DFT results

formula; case; method; remark; result
methyl-functionalized amorphous SiO2 (model of SiOCH) with 2.8 Si-CH3/nm² and 1.4 OH/nm²; "reaction O-H* + Ru(dmbd)(CO)3 → O-Ru(CO)3(dmbd·H)* (Ru(dmbd)(CO)3 = tricarbonyl(2,3-dimethylbutadiene)ruthenium) at a full inhibitor layer of (dimethylamino)trimethylsilane (bound by SiMe3(NMe2) + H* → SiC3H9* + C2H7N; 0.7 per nm²), 1.45 nm² surface unit cell"; ωB97M-V//r²SCAN+rVV10; "not checked against measurements; an unconfirmed saddle; one patch of a glass that a learned potential made; the slab may have a lower form"; "apparent barrier (transition state vs. separated reactants) 1.32 eV; E_a from the adsorbed state 1.99 eV; transition-state destabilization by the inhibitor (positive if raised), inhibited minus uninhibited surface at their respective best sites 0.81 eV"
clean Ru(0001) surface; "reaction [C5H9O2]* + HfCp(NMe2)3 → NMe2* + [C5H9O2]Hf(C5H5)(NMe2)2* (HfCp(NMe2)3 = (cyclopentadienyl)tris(dimethylamido)hafnium) at a full inhibitor layer of pivalic acid (bound by tBuCOOH → C5H9O2* + ½ H2; 3.8 per nm²), 1.57 nm² surface unit cell"; rev-vdW-DF2//r²SCAN+rVV10; "not checked against measurements; from a constrained structure, not a true saddle; its electronic state is in doubt"; "apparent barrier (transition state vs. separated reactants) 4.09 eV; E_a from the adsorbed state 4.64 eV"
amorphous Si3N4 with 4.3 NH2 and 4.3 NH per nm²; "reaction [C5H7O2]* + HfI4 → I* + [C5H7O2]HfI3 at a full inhibitor layer of acetylacetone (enol) (bound by Hacac + NH2* → C5H7O2* + NH3; 3.4 per nm²), less one molecule per cell,, 1.16 nm² cell"; ωB97M-V//r²SCAN+rVV10; "not checked against measurements; its edge-sharing tetrahedra may be unusually reactive; one patch of a glass that a learned potential made; the slab has a lower form"; "apparent barrier (transition state vs. separated reactants) 0.18 eV; E_a from the adsorbed state 1.92 eV; energy of the adsorbed products relative to the separated reactants -1.45 eV; reaction energy to the fully separated products, referenced to the separated reactants -0.44 eV"
amorphous HfO2 with 6.7 OH per nm²; "reaction O-[C3H9Si]* + HfI4 → O-HfI3* + [C3H9Si]I at a full inhibitor layer of (dimethylamino)trimethylsilane (bound by SiMe3(NMe2) + H* → SiC3H9* + C2H7N; 2.5 per nm²), 1.19 nm² cell"; HSE06-D3(BJ)//r²SCAN+rVV10; "not checked against measurements; from a constrained structure, not a true saddle; one patch of a glass that a learned potential made"; "apparent barrier (transition state vs. separated reactants) -0.63 eV; E_a from the adsorbed state 0.94 eV"
amorphous Al2O3 surface with an OH density of 7.2 nm⁻²; reaction O-H* + SiCl4 → O-SiCl3* + HCl, 1.11 nm² surface unit cell; ωB97M-V//r²SCAN+rVV10; "r2SCAN+rVV10 missed its lab check on barriers; a higher saddle may lie on the way; one patch of a glass that a learned potential made; other bonds change too; the slab has a lower form"; apparent barrier (transition state vs. separated reactants) -0.77 eV
clean W(110) surface; "reaction Zr(NMe2)4 → C8H23N4Zr* + H* (by C-H scission; Zr(NMe2)4 = tetrakis(dimethylamido)zirconium) at a full inhibitor layer of butanethiol (bound by BuSH → C4H9* + S* + ½ H2; 2.7 per nm²), 1.48 nm² surface unit cell"; rev-vdW-DF2//r²SCAN+rVV10; not checked against measurements; "apparent barrier (transition state vs. separated reactants) 0.02 eV; E_a from the adsorbed state 0.54 eV; transition-state destabilization by the inhibitor (positive if raised), inhibited minus uninhibited surface at their respective best sites 3.23 eV; energy of the adsorbed products relative to the separated reactants -0.38 eV"
hydroxylated monoclinic ZrO2(-111), with 4.5 bridging OH per nm²; "reaction O-H* + MoO2Cl2 → O-MoO2Cl* + HCl at a full inhibitor layer of bis(dimethylamino)dimethylsilane (bound by SiMe2(NMe2)2 + H* → SiC4H12N* + C2H7N; 2.3 per nm²), less one molecule per cell,, 1.33 nm² cell"; rev-vdW-DF2//r²SCAN+rVV10; "not checked against measurements; from a constrained structure, not a true saddle; the true top may be higher"; "apparent barrier (transition state vs. separated reactants) -1.75 eV; E_a from the adsorbed state 0.59 eV; transition-state destabilization by the inhibitor (positive if raised), inhibited minus uninhibited surface at their respective best sites -0.04 eV"
bare TiN(100); "reaction [C4H9O3P]H* + RuCp2 → [C4H9O3P]Ru(C5H5)* + CpH (RuCp2 = bis(cyclopentadienyl)ruthenium) at a full inhibitor layer of butylphosphonic acid (bound by BuPO3H2 → PC4H10O3* + ½ H2; 5.6 per nm²), less one molecule per cell,, 1.78 nm² cell"; optB88-vdW//r²SCAN+rVV10; not checked against measurements; "apparent barrier (transition state vs. separated reactants) 2.02 eV; E_a from the adsorbed state 2.86 eV; energy of the adsorbed products relative to the separated reactants 1.94 eV; reaction energy to the fully separated products, referenced to the separated reactants 2.06 eV"